DFT results

Within r²SCAN+rVV10//rev-vdW-DF2, the reaction Al(Me-amd)* → Al* + Me-amd* on Al/Cu-terminated η2-CuAl(001) (axes b < c < a) (Me-amd: N,N'-dimethylacetamidinate) (remark: the same calculation in rev-vdW-DF2 missed its lab check; the barrier may be far too high, as the path may not begin at the reactant's lowest pose; DFT didn't follow the whole path) is found to have a barrier height from the adsorbed reactant to the transition state of 0.58 eV.
the reaction AlH₃(N(CH₃)₃)* → AlH₂(N(CH₃)₃)* + H* on Mo(110) precovered with 5.3 I per nm² (slab cell with a surface area of 1.12 nm²) was studied in optB88-vdW//rev-vdW-DF2 (remark: the same calculation in rev-vdW-DF2 missed its lab check on clean surfaces' barriers; it may split as it lands), where its barrier height from the adsorbed reactant to the transition state equals 0.29 eV.
Within rev-vdW-DF2, surface Al(CH₃)₂Cl splitting into Al(CH₃)Cl and CH₃, all adsorbed, on Al/Ni-terminated NiAl(110) precovered with 7.5 Cl per nm² (slab cell with a surface area of 0.94 nm²) (remark: this method missed its lab check on clean surfaces' barriers; the layer rearranges into a higher form than its reference, and a lower one may exist; an adsorbed state may be short-lived; only an estimate, as no saddle converged) is found to have a barrier height from the adsorbed reactant to the transition state of 0.70 eV.
Within RPBE//rev-vdW-DF2, the SiH₂Cl₂* → SiH₂Cl* + Cl* elementary reaction on Si-terminated CoSi₂ ((111) facet) with 4.0 cyclopentadienyl groups per nm² preadsorbed (slab cell with a surface area of 1.49 nm²) (remark: the layer has a lower arrangement that the search missed; the barrier may be too low, as DFT didn't follow the whole path; the reactant is unbound in this method, so this means little) is found to have a barrier height from the adsorbed reactant to the transition state of 2.27 eV.
Within rev-vdW-DF2, the reaction TiF4* → TiF3* + F* on Al-terminated γ-TiAl(110) precovered with 17.5 Al per nm² (1.37 nm² cell) (remark: this method missed its lab check on clean surfaces' barriers; the saddle has no imaginary mode on a rigid slab) is found to have a barrier height from the adsorbed reactant to the transition state of 0.73 eV, an Ea,app (from the gas-phase reactant) of -0.88 eV and a change in transition-state energy from the clean surface, with both energies relative to the gas of 0.56 eV.
Within RPBE//rev-vdW-DF2, the reaction Rh(CH2CHCH2)3* → Rh(CH2CHCH2)2(CH2CHCH)* + H* on Rh(211) precovered with 11.2 H per nm² (1.78 nm² cell) (remark: only an estimate, as no saddle converged; the reactant is unbound in this method, so this means little) is found to have a barrier height from the adsorbed reactant to the transition state of 0.55 eV.
Within r²SCAN+rVV10//rev-vdW-DF2, the step Al(N,N'-dimethylacetamidinate)(CH₃)* → Al(CH₃)* + N,N'-dimethylacetamidinate* on Co(0001) (Me-amd: N,N'-dimethylacetamidinate) (remark: the same calculation in rev-vdW-DF2 missed its lab check) is found to have a barrier height from the adsorbed reactant to the transition state of 0.49 eV.
the reaction Ni(Me-amd)2* → Ni(Me-amd)* + Me-amd* on Ni/Si-terminated NiSi(111) precovered with 7.8 Ni per nm² (1.54 nm² cell, Me-amd: N,N'-dimethylacetamidinate) was studied in RPBE//rev-vdW-DF2 (remark: the surface itself rearranges; the saddle has no imaginary mode on a rigid slab), where its barrier height from the adsorbed reactant to the transition state equals 0.77 eV.
Within RPBE//rev-vdW-DF2, the reaction CH3CH2I* → CH2CH2I* + H* on Ru(0001) precovered with 9.8 CO per nm² (1.02 nm² cell) (remark: only an estimate, as no saddle converged; further bonds break past the saddle; the reactant is unbound in this method, so this means little) is found to have a barrier height from the adsorbed reactant to the transition state of 1.79 eV.
Within rev-vdW-DF2, the reaction Ru(acac)3* → Ru(acac)2* + acac* on Al/Ru-terminated RuAl(110) (acac: acetylacetonate) (remark: this method missed its lab check) is found to have a barrier height from the adsorbed reactant to the transition state of 0.38 eV and an Ea,app (from the gas-phase reactant) of -3.61 eV.
Within RPBE//rev-vdW-DF2, the elementary step CHC(O)CCO* + * → CHC(C)O* + CO* on Ir(100) is found to have a barrier height from the adsorbed reactant to the transition state of 0.41 eV.
Within optB88-vdW//rev-vdW-DF2, the surface reaction Ti(CH₃)Cl₃_ads → Ti(CH₃)Cl₂_ads + Cl_ads on Ti₅Si₃(0001), Si/Ti termination (remark: the same calculation in rev-vdW-DF2 missed its lab check; the program warned about an electronic state; it probably has a faster way to split) is found to have a barrier height from the adsorbed reactant to the transition state of 0.13 eV and an Ea,app (from the gas-phase reactant) of -2.70 eV.
the surface reaction SiCl₂F(a) → SiClF(a) + Cl(a) on the Si termination of HfSi(210) (unit cell axes b < c < a) was studied in r²SCAN+rVV10//rev-vdW-DF2 (remark: the same calculation in rev-vdW-DF2 missed its lab check), where its barrier height from the adsorbed reactant to the transition state equals 0.14 eV.
AlH(CH₃)₂* → Al(CH₃)₂* + H* on I-precovered Al/Sc-terminated Al₃Sc(111) (5.2 I/nm²) (slab cell with a surface area of 1.16 nm²) was studied in r²SCAN+rVV10//rev-vdW-DF2 (remark: the same calculation in rev-vdW-DF2 missed its lab check on clean surfaces' barriers; an adsorbed state may be short-lived), where its barrier height from the adsorbed reactant to the transition state equals 0.07 eV.
surface Al(CH₃)₂Cl splitting into Al(CH₃)Cl and CH₃, all adsorbed, on Al/Co-terminated CoAl(110) precovered with 6.6 Cl per nm² (slab cell with a surface area of 0.91 nm²) was studied in optB88-vdW//rev-vdW-DF2 (remark: the same calculation in rev-vdW-DF2 missed its lab check on clean surfaces' barriers; an adsorbed state may be short-lived; the program warned about an electronic state; the layer rearranges into a higher form than its reference, and a lower one may exist), where its barrier height from the adsorbed reactant to the transition state equals 0.27 eV.
the reaction Al(dmap)(CH3)* → Al(CH3)* + dmap* on Al-terminated Ni2Al3(10-11) (dmap: 1-dimethylamino-2-propoxide) was studied in RPBE//rev-vdW-DF2 (remark: DFT didn't follow the whole path), where its barrier height from the adsorbed reactant to the transition state equals 0.99 eV.
Within rev-vdW-DF2, the surface reaction Hf(NH₃)I₄_ads → Hf(NH₃)I₃_ads + I_ads on HfN(100), Hf/N termination (remark: this method missed its lab check) is found to have a barrier height from the adsorbed reactant to the transition state of 0.49 eV.
Within optB88-vdW//rev-vdW-DF2, the reaction MoO2Br* → MoOBr* + O* on Mo/Si-terminated tetragonal MoSi2(110) (remark: the same calculation in rev-vdW-DF2 missed its lab check; only an estimate, as no saddle converged) is found to have a barrier height from the adsorbed reactant to the transition state of 0.32 eV.
Within rev-vdW-DF2, the reaction Al(C2H5)2(Cp)* → Al(C2H5)(Cp)* + C2H5* on Al-terminated θ-CuAl2(001) (remark: this method missed its lab check; an adsorbate's ring lies on the surface, and has nearly left its metal) is found to have a barrier height from the adsorbed reactant to the transition state of 0.25 eV.
Within r²SCAN+rVV10//rev-vdW-DF2, the elementary step Ta(CH₃O)(NH₃)* → Ta(CH₃O)(NH₂)* + H* on the N-terminated (101̄1) surface of ε-phase TaN (remark: the same calculation in rev-vdW-DF2 missed its lab check) is found to have a barrier height from the adsorbed reactant to the transition state of 0.55 eV.
Within rev-vdW-DF2, the SiH₂Br₂* → SiHBr₂* + H* elementary reaction on Si-terminated ZrSi₂ ((021) facet, axes c < a < b) (remark: this method missed its lab check) is found to have a barrier height from the adsorbed reactant to the transition state of 0.10 eV and an Ea,app (from the gas-phase reactant) of -0.44 eV.
Within RPBE//rev-vdW-DF2, Si₃H₈* → SiH₃SiH₂SiH₂* + H* on Si-terminated C54-TiSi₂(111) with 5.9 I/nm² preadsorbed (slab cell with a surface area of 1.36 nm²) (remark: it may split as it lands; the layer has a lower arrangement that the search missed; the layer rearranges into a higher form than its reference, and a lower one may exist; the reactant is unbound in this method, so this means little) is found to have a barrier height from the adsorbed reactant to the transition state of 1.10 eV.
Within rev-vdW-DF2, SiH₃CH₃(ads) → CH₃(ads) + SiH₃(ads) on the Si-terminated (101̄2) surface of TaSi₂ at a CH₃O precoverage of 7.9 nm⁻² (slab cell with a surface area of 1.53 nm²) (remark: this method missed its lab check on clean surfaces' barriers; the surface itself rearranges; the layer rearranges into a lower form than its reference; an adsorbed state may be short-lived; it may split as it lands; the layer has a lower arrangement that the search missed; the barrier may be too high, as the path starts above the reactants' lowest state; counts from the reactant's rearranged layer; the top may be too high, as its layer is in a higher form than the reactant's; the search may have missed a lower arrangement of the layer; may include a further rebuilding of the surface) is found to have a barrier height from the adsorbed reactant to the transition state of 3.64 eV.
the dissociation of adsorbed CH₂C(O)CHC(O)O into adsorbed CHC(O)CHC(O)O and H on Pt(111) was studied in r²SCAN+rVV10//rev-vdW-DF2 (remark: the same calculation in rev-vdW-DF2 missed its lab check), where its barrier height from the adsorbed reactant to the transition state equals 0.92 eV.
Within rev-vdW-DF2, AlCl₃* → AlCl₂* + Cl* on F-precovered Al/Rh-terminated RhAl(110) (11.9 F/nm²) (slab cell with a surface area of 1.01 nm²) (remark: this method missed its lab check on clean surfaces' barriers; the surface itself rearranges; the layer rearranges into a lower form than its reference; an adsorbed state may be short-lived; it may split as it lands; counts from the reactant's rearranged layer; may include a further rebuilding of the surface) is found to have a barrier height from the adsorbed reactant to the transition state of 0.04 eV.